First-principles data

Within one-shot HSE06 on r²SCAN+rVV10 orbitals and geometries, an M-phase (P21/c) HfO2 (011) film with 8 layers of metal ions and vacuum on both sides (1 HCl(ads) per side per cell, cell area 37 Å²) (remark: this method missed its lab check; sensitive to the arrangement of H; the k-mesh can miss a band edge) is found to have an ionisation energy from the bulk band edge (mean of both faces) of 8.71 eV.

a free-standing (100) film of 8 cation layers cut from tetragonal (P42/nmc) ZrO2 (indexed on a 3.6 × 3.6 × 5.2 Å cell, with 1 HCl taken up on each face per 37 Å² cell) was studied in one-shot HSE06 on r²SCAN+rVV10 orbitals and geometries (remark: not checked against measurements; sensitive to the arrangement of H; the k-mesh can miss a band edge), where its average ionization potential of the two surfaces equals 8.73 eV, its electron affinity averaged over both surfaces equals 3.11 eV and its computed energy gap (counting any surface states) equals 5.62 eV.

an M-phase (P21/c) Hf0.5Zr0.5O2 (-111) film with 5 layers of metal ions and vacuum on both sides (Hf/Zr alternating plane by plane, εxx = εyy = +3%, unpassivated) was studied in r²SCAN+rVV10 (remark: the same calculation in HSE06 missed its lab check; the k-mesh can miss a band edge), where its ionisation energy from the bulk band edge (mean of both faces) equals 7.03 eV.

an isolated ZnO(0001) slab of 4 cation planes built from the P6_3mc wurtzite phase (2×2 cell, with 1 × (O²⁻ added on the positive face and O²⁻ taken off on the negative face) per 36 Å² cell) was studied in HSE06 on r²SCAN+rVV10 geometries (remark: not checked against measurements; the k-mesh can miss a band edge), where its ionization potential (IP) on the positive-polarization side equals 6.68 eV, its ionization potential (IP) of the negative polar face equals 6.63 eV, its E_vac − E_CBM at the positive polar face equals 5.25 eV, its EA of the negatively polarized surface equals 5.20 eV and its computed energy gap (counting any surface states) equals 1.43 eV.

a freestanding anatase (I41/amd) TiO2 (100) slab with 4 cation layers (before adsorption) was studied in HSE06 on r²SCAN+rVV10 geometries (remark: this method missed its lab check; the k-mesh can miss a band edge), where its ionisation energy from the bulk band edge (mean of both faces) equals 7.98 eV.

Within one-shot HSE06 on r²SCAN+rVV10 orbitals and geometries, a free-standing (0001) film of 8 cation layers cut from α (corundum, R-3c) Al2O3 (indexed on a 4.8 × 4.8 × 13.0 Å cell, with 1 × (O added as a peroxide) on each face per 20 Å² cell) (remark: this method missed its lab check; the k-mesh can miss a band edge) is found to have an ionisation energy from the bulk band edge (mean of both faces) of 8.40 eV.

Within r²SCAN+rVV10, a t-HfO2 (101) slab in vacuum (P42/nmc, 6 cation layers) (indexed on a 3.6 × 3.6 × 5.2 Å cell, bare, doped with 1 Y for Hf and 1 interstitial H per 45 Å² cell, dopants in the middle layers) (remark: not checked against measurements; the doped film is only metastable; the k-mesh can miss a band edge) is found to have a depth of the valence band maximum below the higher of the two surface vacuum levels of 7.14 eV, an ionization energy of the surface with the lower vacuum level of 6.98 eV, a higher-vacuum-level-side electron affinity of 2.58 eV, an electron affinity of the surface with the lower vacuum level of 2.42 eV and a computed energy gap (counting any surface states) of 4.56 eV.

Within r²SCAN+rVV10, a free-standing (0001) film of 4 cation layers cut from layered hexagonal (P63/mmc) AlN (indexed with a = 3.3 Å, b = 3.3 Å, c = 4.1 Å, no adsorbates) (remark: not checked against measurements; the k-mesh can miss a band edge) is found to have an average ionization potential of the two surfaces of 5.82 eV, an electron affinity averaged over both surfaces of 1.70 eV and a computed energy gap (counting any surface states) of 4.12 eV.